First-principles data

compound; space group; system; functional; remark; result
beta-Ga2O3; C2/m; Zr on Ga's site next to a vacancy of O, on the Ga site with 6 O neighbours at a mean 2.00 Å and the O site with 4 Ga neighbours at a mean 2.01 Å, net spin 1 μB at charge +2 and 0 μB at charge +1, in a metastable form at charge +2 and +1; DD-r²SCAN; "one charge is never the lowest (negative U); the pair isn't bound at some charges; from an extrapolated curve; such barriers missed their lab check, and real ones can be far lower"; classical capture barrier from the configuration-coordinate curves (electron capture at charge +2) 0.32 eV
aluminum nitride (AlN); -; strontium dopant on an aluminum site, spin-polarized, total moment 1 μB at charge state 0 and 0 μB at charge state -1; HISS; "from an extrapolated curve; such barriers missed their lab check, and real ones can be far lower"; classical capture barrier from the configuration-coordinate curves (hole capture at charge -1) 0.20 eV
baddeleyite-type HfO2; -; nitrogen–titanium complex (N(i)–Ti(Hf)), overall spin moment 0 μB when the defect charge is +1, 1 μB when it is 0, metastable arrangement when it is 0; DFT-r2SCAN; "one charge is never the lowest (negative U); from an extrapolated curve; such barriers missed their lab check, and real ones can be far lower"; classical capture barrier from the configuration-coordinate curves (electron capture at charge +1) 0.13 eV
m-O2Zr; -; arsenic dopant on an oxygen site, on O bonded to 3 Zr at 2.09 Å on average, magnetization 1 μB per cell at charge 0 and 0 μB per cell at charge -1; DFT-HSE06; "it has rearranged away from the named sites; one charge is never the lowest (negative U); the host also self-traps holes; from an extrapolated curve; such barriers missed their lab check, and real ones can be far lower"; classical capture barrier from the configuration-coordinate curves (hole capture at charge -1) 2.04 eV
4H-SiC; P63mc; Al on Si's site next to Ge on Si's site, on the hexagonal site of Si and the hexagonal site of Si, net spin 1 μB at charge 0 and 0 μB at charge -1; HISS; "the pair isn't bound at some charges; from an extrapolated curve; such barriers missed their lab check, and real ones can be far lower"; "classical capture barrier from the configuration-coordinate curves (hole capture at charge -1) 0.00 eV; Marcus capture barrier (hole capture at charge -1) 0.01 eV"
alpha-quartz O2Si; P3_221; hydrogen–sulfur complex (H(i)–S(O)), overall spin moment 0 μB when the defect charge is +1, 1 μB when it is 0, metastable arrangement when it is 0; DFT-r2SCAN; "one charge is never the lowest (negative U); one vibration describes it poorly; from an extrapolated curve; such barriers missed their lab check, and real ones can be far lower"; "classical capture barrier from the configuration-coordinate curves (electron capture at charge +1) 0.04 eV; Marcus capture barrier (electron capture at charge +1) 0.15 eV; Marcus capture barrier (hole capture at charge 0) 0.25 eV"
gallium nitride (GaN); -; vacancy–magnesium complex (V(Ga)–Mg(Ga)), overall spin moment 0 μB when the defect charge is 0, 1 μB when it is -1, metastable arrangement when it is -1; DFT-HSE06; "a lower electronic state was found; such barriers missed their lab check, and real ones can be far lower"; "classical capture barrier from the configuration-coordinate curves (electron capture at charge 0) 0.03 eV; Marcus capture barrier (electron capture at charge 0) 0.02 eV; Marcus capture barrier (hole capture at charge -1) 0.18 eV"
HfZrO4; Pc; C on O's site, on the O site with 2 Hf + 2 Zr neighbours at a mean 2.19 Å, net spin 1 μB at charge +5 and 0 μB at charge +4; DFT-r2SCAN; "it has rearranged away from the named sites; one charge is never the lowest (negative U); an unsure charge correction; a lower structure may be missing; the host also self-traps holes; such barriers missed their lab check, and real ones can be far lower"; "classical capture barrier from the configuration-coordinate curves (hole capture at charge +4) 0.03 eV; Marcus capture barrier (hole capture at charge +4) 0.03 eV"
α-Al2O3; -; vacancy–magnesium complex (V(O)–Mg(Al)), spin-polarized, total moment 1 μB at charge state 0 and 0 μB at charge state -1; DFT-r2SCAN; such barriers missed their lab check, and real ones can be far lower; "classical capture barrier from the configuration-coordinate curves (electron capture at charge 0) 0.54 eV; Marcus capture barrier (electron capture at charge 0) 0.44 eV; Marcus capture barrier (hole capture at charge -1) 0.88 eV"
indium phosphide (InP); -; technetium dopant on an indium site, spin-polarized, total moment 1 μB at charge state +1 and 0 μB at charge state 0; DD-r²SCAN; such barriers missed their lab check, and real ones can be far lower; "classical capture barrier from the configuration-coordinate curves (electron capture at charge +1) 1.85 eV; Marcus capture barrier (electron capture at charge +1) 2.16 eV; classical capture barrier from the configuration-coordinate curves (hole capture at charge 0) 0.40 eV; Marcus capture barrier (hole capture at charge 0) 0.35 eV"
bixbyite In2O3; -; technetium dopant on an indium site, on In bonded to 6 O at 2.19 Å on average, magnetization 1 μB per cell at charge +3 and 2 μB per cell at charge +2; HISS; such barriers missed their lab check, and real ones can be far lower; "classical capture barrier from the configuration-coordinate curves (electron capture at charge +3) 0.42 eV; Marcus capture barrier (electron capture at charge +3) 0.46 eV"
Si; -; manganese–gallium complex (Mn(i)–Ga(Si)), spin-polarized, total moment 5 μB at charge state +1 and 4 μB at charge state 0; DFT-HSE06; "the carrier changes its orbital on the way; from an extrapolated curve; such barriers missed their lab check, and real ones can be far lower"; "classical capture barrier from the configuration-coordinate curves (electron capture at charge +1) 0.12 eV; classical capture barrier from the configuration-coordinate curves (hole capture at charge 0) 1.66 eV"